DFT results

With r2SCAN, we obtain for AlAs in F$\bar{4}$3m, No. 216 (biaxial tension, ε$_{xx}$ = ε$_{yy}$, σ$_{zz}$ = 0, z ⊥ (100)) a tension-positive in-plane direct stress along [010] at the highest stress reached of 14.7 GPa, an in-plane normal stress component orthogonal to [010] at the stress maximum (positive if tensile) of 14.7 GPa, a shortest Al–As bond length at peak stress among bonds present in the unstrained crystal of 2.66 angstrom and a d$_{max}$(Al–As) at peak stress over pairs that are neighbors at zero strain of 2.66 angstrom.